Computed values

| compound | space group | theory | result |
|---|---|---|---|
| monoclinic C₅H₁₀ErNO₈ | No. 4 | r²SCAN+rVV10 | hole effective mass along the b axis 5.8 m₀; hole effective mass along a direction 19° from [101̄] 28 m₀; hole effective mass along [101] 35 m₀ |
| tetragonal CaPt₂InSi | No. 129 | r2SCAN | number of electrons in occupied 5d states per Pt atom 9.1; centroid of the occupied Pt 5d PDOS (E_F = 0) -3.86 eV; number of electrons in occupied 5s states per In atom 1.2; centroid of the occupied In 5s PDOS (E_F = 0) -6.05 eV; number of electrons in occupied 5p states per In atom 2.3; centroid of the occupied In 5p PDOS (E_F = 0) -3.52 eV |
| monoclinic Ca₂Y₃S₆ | No. 12 | r2SCAN | interband part of Im ε(ω) at a photon energy of 3 eV 0.27; interband part of Im ε(ω) at a photon energy of 5 eV 3.5 |
| Cs2Hg3CdF12 | R-3m | r2SCAN | N(E_F) 0.23 per eV per atom |